With r²SCAN+SOC, we obtain for S substituting for N (site 3 of 4) in Ga3Al3N4P2 (space group P3m1) (1 in 12) an average DOS within approximately ±0.4 eV of the Fermi level of 0.119 states/eV per atom.

With MS-B86bl, we obtain for the neutral point defect Zr<sub>i</sub> in SnTe<sub>8</sub>Zr<sub>3</sub> (space group P6<sub>3</sub>mc, hexagonal) (24-atom cell) an average DOS within approximately ±0.4 eV of the Fermi level of 0.379 states/eV per atom.

With GGA-PBEsol, we obtain for AlRu<sub>4</sub>Ta<sub>3</sub> (space group R-3m, rhombohedral) an average DOS within approximately ±0.4 eV of the Fermi level of 0.772 states/eV per atom.

With MGGAC, we obtain for the point defect Hf<sub>Ba</sub> in BaLaO<sub>5</sub>Ti<sub>2</sub> (space group P4/mmm, tetragonal) (1 in 4) an average DOS within approximately ±0.4 eV of the Fermi level of 0.480 states/eV per atom.

With HSE03, we obtain for a neutral Zn-on-Ca antisite in Ca2AgZn4Ge3 (space group P-4m2) (30-atom cell) an average DOS within approximately ±0.4 eV of the Fermi level of 0.221 states/eV per atom.

Calculations on Zn substituting for Ti (11-fold site) in Ti (space group P6/mmm) (1 in 36) with r²SCAN yield an average DOS within approximately ±0.4 eV of the Fermi level of 1.037 states/eV per atom.

With GGA-PBEsol, we obtain for Sr substituting for Ba in BaMn2As2 (space group I4/mmm) (1 in 5) an average DOS within approximately ±0.4 eV of the Fermi level of 0.460 states/eV per atom, a M<sub>tot</sub> per cell of 0.000 Bohr magnetons and a largest on-site spin moment of 3.219 Bohr magnetons.

Calculations on the point defect Mg<sub>Al</sub> in manganese aluminum (space group Pm-3m, cubic) (1 in 16) with BEEF-vdW yield an average DOS within approximately ±0.4 eV of the Fermi level of 0.926 states/eV per atom, a spin polarization around the Fermi energy of -29.65 %, a M<sub>tot</sub> per cell of 42.38 Bohr magnetons and a largest on-site spin moment of 2.743 Bohr magnetons.

With vdW-DF-cx, we obtain for the point defect Fe<sub>Cu</sub> (9-fold site) in Cu<sub>4</sub>Sc<sub>3</sub>Sn<sub>2</sub> (space group P31m, trigonal) (1 in 12) an average DOS within approximately ±0.4 eV of the Fermi level of 0.681 states/eV per atom, a spin polarization around the Fermi energy of -11.16 %, a M<sub>tot</sub> per cell of 3.009 Bohr magnetons and a largest on-site spin moment of 2.443 Bohr magnetons.

Calculations on Bi<sub>4</sub>PdRh (space group P4/mmm, tetragonal) with HSE yield an average DOS within approximately ±0.4 eV of the Fermi level of 0.375 states/eV per atom.

With r²SCAN+rVV10+SOC, we obtain for the point defect Nb<sub>Hf</sub> (site 1 of 2) in ordered Hf<sub>0.75</sub>Zr<sub>0.25</sub>C (space group P4/mmm, tetragonal) (1 in 12) an average DOS within approximately ±0.4 eV of the Fermi level of 0.140 states/eV per atom.

Calculations on the point defect Sn<sub>Ge</sub> in Ge<sub>3</sub>Hf<sub>3</sub>Ti<sub>2</sub> (space group P6<sub>3</sub>/mcm, hexagonal) (1 in 12) with r²SCAN+SOC yield an average DOS within approximately ±0.4 eV of the Fermi level of 0.537 states/eV per atom.

With HSE, we obtain for the neutral point defect Pd<sub>Ga</sub> (6-fold site) in Ga<sub>4</sub>PdSc (space group P2<sub>1</sub>/m, monoclinic) (24-atom cell) an average DOS within approximately ±0.4 eV of the Fermi level of 0.270 states/eV per atom.

With r²SCAN, we obtain for the point defect Re<sub>Mn</sub> (next to 12 Ni) in Co<sub>2</sub>FeMn<sub>2</sub>Ni<sub>7</sub> (space group P4mm, tetragonal) (1 in 8) an average DOS within approximately ±0.4 eV of the Fermi level of 0.723 states/eV per atom, a spin polarization around the Fermi energy of -36.70 %, a M<sub>tot</sub> per cell of 69.27 Bohr magnetons and a largest on-site spin moment of 3.691 Bohr magnetons.

With optB88-vdW, we obtain for the neutral point defect V<sub>Ge</sub> (site 2 of 13) in Ge<sub>13</sub>Sn (space group P1, triclinic) (28-atom cell) an average DOS within approximately ±0.4 eV of the Fermi level of 0.198 states/eV per atom.

Calculations on Cr7Ge (space group R-3m) (close pair) with r²SCAN (remark: doubtful: the run may have ended in a false, metastable or unconverged electronic or spin state) yield an average DOS within approximately ±0.4 eV of the Fermi level of 0.670 states/eV per atom, a largest on-site spin moment of 0.000 Bohr magnetons and a pair interaction energy E<sub>int</sub> (negative values indicate attraction) of 8.147 eV.

With HSE, we obtain for the neutral point defect V<sub>Si</sub> in Pd<sub>3</sub>SiSr<sub>3</sub> (space group P-1, triclinic) (28-atom cell) (remark: doubtful: the average over energy may be far from the value at the Fermi level itself, and can even change the other way) an average DOS within approximately ±0.4 eV of the Fermi level of 0.388 states/eV per atom.

With r²SCAN, we obtain for the neutral point defect Cu<sub>Ti</sub> in ordered Zr<sub>0.5</sub>Ti<sub>0.5</sub>PdCuAl (space group P-4m2, tetragonal) (32-atom cell) an average DOS within approximately ±0.4 eV of the Fermi level of 0.465 states/eV per atom.

Calculations on Ag<sub>9</sub>In<sub>2</sub>Sr<sub>3</sub> (space group C2/m, monoclinic) with GGA-PBEsol yield an average DOS within approximately ±0.4 eV of the Fermi level of 0.425 states/eV per atom.

Calculations on Pd<sub>12</sub>W (space group Im-3, cubic) with rev-vdW-DF2 yield an average DOS within approximately ±0.4 eV of the Fermi level of 1.165 states/eV per atom.

Calculations on the point defect Au<sub>Co</sub> in CoFeHfSi<sub>2</sub> (space group I-4m2, tetragonal) (1 in 5) with r²SCAN yield an average DOS within approximately ±0.4 eV of the Fermi level of 0.430 states/eV per atom.

With r²SCAN, we obtain for the point defect Ag<sub>Zn</sub> (site 3 of 3) in AlAu<sub>3</sub>Y<sub>2</sub>Zn<sub>4</sub> (space group P-4m2, tetragonal) (1 in 16) an average DOS within approximately ±0.4 eV of the Fermi level of 0.447 states/eV per atom.

Calculations on the neutral point defect C<sub>N</sub> (site 2 of 3) in C<sub>3</sub>N<sub>3</sub>Ti<sub>4</sub>V<sub>2</sub> (space group P3m1, trigonal) (48-atom cell) with GAM (remark: doubtful: the cells may differ in a second way, such as a distortion that only some of them made, so their differences needn't come from the stated change) yield an average DOS within approximately ±0.4 eV of the Fermi level of 0.445 states/eV per atom.

Calculations on Ge<sub>3</sub>Ir<sub>6</sub>SiY (space group P-6m2, hexagonal) with r²SCAN yield an average DOS within approximately ±0.4 eV of the Fermi level of 0.335 states/eV per atom.

Calculations on the point defect Li<sub>Ga</sub> (site 2 of 3) in Ba<sub>2</sub>Ga<sub>4</sub>Pd<sub>3</sub>Pt (space group C222, orthorhombic) (1 in 12) with GGA-PBEsol yield an average DOS within approximately ±0.4 eV of the Fermi level of 0.523 states/eV per atom.

With r²SCAN, we obtain for the neutral point defect Hf<sub>i</sub> in C<sub>3</sub>Hf<sub>2</sub>Nb<sub>2</sub> (space group P-1, triclinic) (35-atom cell) an average DOS within approximately ±0.4 eV of the Fermi level of 0.324 states/eV per atom.

With rev-vdW-DF2, we obtain for the (110) face of As<sub>2</sub>Rh<sub>2</sub>Sr (space group P2<sub>1</sub>/c, monoclinic) (7.8 Å film) an average DOS within approximately ±0.4 eV of the Fermi level of 0.408 states/eV per atom.

With DFT-LDA, we obtain for CuGeNi<sub>5</sub>Sc<sub>2</sub> (space group Cm, monoclinic) an average DOS within approximately ±0.4 eV of the Fermi level of 0.656 states/eV per atom.

With GGA-PBEsol, we obtain for the neutral point defect V<sub>Zn</sub> (site 3 of 3) in ordered Mg<sub>0.25</sub>Zn<sub>0.75</sub>Cu (space group P4/mmm, tetragonal) (32-atom cell) an average DOS within approximately ±0.4 eV of the Fermi level of 0.267 states/eV per atom.

With r²SCAN-L, we obtain for C<sub>4</sub>V<sub>3</sub>W (space group Fmm2, orthorhombic) an average DOS within approximately ±0.4 eV of the Fermi level of 0.767 states/eV per atom.

Calculations on the neutral point defect Al<sub>Ga</sub> (4-fold site) in ordered CaIn<sub>0.5</sub>Ga<sub>1.5</sub>Al<sub>2</sub> (space group P-4m2, tetragonal) (40-atom cell) with HSE yield an average DOS within approximately ±0.4 eV of the Fermi level of 0.233 states/eV per atom.

Calculations on the point defect Se<sub>Te</sub> (site 1 of 3) in Hf<sub>2</sub>Te<sub>6</sub>Ti (space group P-3m1, trigonal) (1 in 24) with HISS yield an average DOS within approximately ±0.4 eV of the Fermi level of 0.139 states/eV per atom.